Task: estimate the DFT (r2SCAN) result for YFe6Al6 in #71.
Answer: shear modulus 87 GPa and Young's modulus 211 GPa

Q: What does DFT (r2SCAN) give for BaZrN2 in P4/nmm?
A: The shear modulus is 42 GPa and the Young's modulus is 113 GPa.

Q: What does DFT (r2SCAN) give for Ga8RhTa7F48 in #1?
A: The shear modulus is 3 GPa and the Young's modulus is 7 GPa.

Task: estimate the DFT (r2SCAN) result for Be7TlSn8As16 in #82.
Answer: shear modulus 33 GPa and Young's modulus 84 GPa

Task: estimate the DFT (r2SCAN) result for ZrTiCu in #107.
Answer: shear modulus 53 GPa and Young's modulus 138 GPa

Task: estimate the r²SCAN+rVV10 result for AgZnInSe3 in C2221.
Answer: shear modulus 17 GPa and Young's modulus 46 GPa

Q: What does DFT (r2SCAN) give for Ag4Al3 in #71?
A: The shear modulus is 38 GPa and the Young's modulus is 102 GPa.

Q: What does DFT (r2SCAN) give for Fe2Ni5Ga in #123?
A: The shear modulus is 84 GPa and the Young's modulus is 222 GPa.

Q: What does DFT (PBEsol) give for MAX-phase Ti2GaN?
A: The shear modulus is 119 GPa and the Young's modulus is 289 GPa.

Task: estimate the DFT (r2SCAN) result for RbPbPS4 in #19.
Answer: shear modulus 7 GPa and Young's modulus 18 GPa

Q: What does DFT (r2SCAN) give for Mg2Ge2As3P in C2?
A: The shear modulus is 31 GPa and the Young's modulus is 79 GPa.

Q: What does DFT (r2SCAN) give for ordered Cd0.25Zn0.75O in #31?
A: The shear modulus is 33 GPa and the Young's modulus is 92 GPa.

Q: What does DFT (r2SCAN) give for MnRhGe in #46?
A: The shear modulus is 64 GPa and the Young's modulus is 168 GPa.

Task: estimate the r²SCAN+rVV10 result for LiLa(CO3)2 in #15.
Answer: shear modulus 37 GPa and Young's modulus 99 GPa

Q: What does DFT (r2SCAN) give for cubic NiP2?
A: The shear modulus is 120 GPa and the Young's modulus is 287 GPa.

Task: estimate the DFT (r2SCAN) result for Ga2AsSe in #123.
Answer: shear modulus 50 GPa and Young's modulus 123 GPa